Computed values

Crystal; Symmetry; observed; Theory; Result
1T-titanium disulphide; -; electronic permittivity 13.7 (in the basal plane, infrared reflectivity); r²SCAN+rVV10 and r²SCAN; mean electronic permittivity 16.10
BaGaSnH; P3m1; -; r2SCAN; mean electronic permittivity 15.62
2H-molybdenum(IV) telluride; P6₃/mmc; electronic permittivity 20.3 (2H, in the basal plane, infrared reflectivity), static permittivity 22.3 (2H, in the basal plane, infrared reflectivity); r2SCAN; "mean electronic permittivity 15.50; mean static permittivity 16.6; mean polar phonon 31 meV; mean phonon 20 meV"
Bi₄SnTe₇; P3̄m1; -; r²SCAN+rVV10 and r²SCAN; mean electronic permittivity 27.31
MgCdSn₂As₄; I4̄; -; r²SCAN+rVV10 and r²SCAN; mean electronic permittivity 11.48
AgBi₂CuO₂Se₂; P4̄m2; -; r2SCAN; mean electronic permittivity 11.82
Sr₂Zn₂As₃; C2/m; -; r2SCAN; mean electronic permittivity 11.14
SnGe₇Te₈; R3m; -; r²SCAN+rVV10 and r²SCAN; mean electronic permittivity 36.44
Ba₈HfTi₇O₂₄; I4mm; -; r2SCAN; mean electronic permittivity 5.36
Sc₄C₃; I4̄3d; -; r2SCAN; mean electronic permittivity 16.21
dysprosium orthoaluminate (DyAlO₃); Pnma; static permittivity 17.6 (ceramic, at 10 GHz); r2SCAN; "mean electronic permittivity 3.90; mean static permittivity 16.4; mean polar phonon 77 meV; mean phonon 50 meV"
YTaO4; P21/c; -; r2SCAN; "mean electronic permittivity 4.60; mean static permittivity 28.7; mean polar phonon 76 meV; mean phonon 45 meV"
Sc2O2BrCl; Pmm2; -; r2SCAN; "mean electronic permittivity 3.60; mean static permittivity 8.7; mean polar phonon 59 meV; mean phonon 36 meV"
Sc2Ge2O7; Fd-3m; -; r2SCAN; mean electronic permittivity 4.40
Pb5(PO4)3Br; P63/m; -; r2SCAN; mean electronic permittivity 4.19
lutetium aluminium garnet (Lu₃Al₅O₁₂); Ia3̄d; -; r2SCAN; mean electronic permittivity 3.43
magnesium germanium diphosphide (MgGeP₂); I4̄2d; -; r2SCAN; "mean electronic permittivity 8.40; mean static permittivity 10.6; mean polar phonon 49 meV; mean phonon 31 meV"
strontium thiocyanate (Sr(SCN)₂); C2/c; -; r2SCAN; "mean electronic permittivity 3.20; mean static permittivity 6.4; mean polar phonon 26 meV; mean phonon 56 meV"
cesium zinc orthophosphate (CsZnPO₄); Pna2₁; -; r2SCAN; mean electronic permittivity 2.59
SrNiC₂; Amm2; -; r2SCAN; mean electronic permittivity 10.92
BiCd4O(BO3)3; Cm; -; r2SCAN; mean electronic permittivity 4.00
AuGeAs; C2; -; r2SCAN; mean electronic permittivity 24.54
keutschite (AgCu₂AsS₄); -; -; r2SCAN; mean electronic permittivity 12.05
AgCuGa₂Se₄; I4̄; -; r2SCAN; mean electronic permittivity 8.94
Ag₂MgSnTe₄; I4̄; -; r²SCAN+rVV10 and r²SCAN; mean electronic permittivity 9.39
Ag2SiP2; I-42d; -; r2SCAN; mean electronic permittivity 12.45
platinum(IV) selenide (PtSe₂); R3̄m; -; r²SCAN+rVV10 and r²SCAN; mean electronic permittivity 17.80
Hg₂Cd₂ZnTe₅; I4̄m2; -; r²SCAN+rVV10 and r²SCAN; mean electronic permittivity 9.97
Pb7Cl2F12; P-6; -; r2SCAN; mean electronic permittivity 3.69
quartz-type aluminum orthoarsenate; -; -; r2SCAN; "mean electronic permittivity 2.60; mean static permittivity 4.9; mean polar phonon 77 meV; mean phonon 58 meV"
cubic barium titanium oxide; Pm3̄m; BaTiO3 (P4mm): electronic permittivity 5.4; r2SCAN; mean electronic permittivity 6.04
orthorhombic inverse perovskite Ca₃GeO; Pnma; -; r2SCAN; mean electronic permittivity 12.95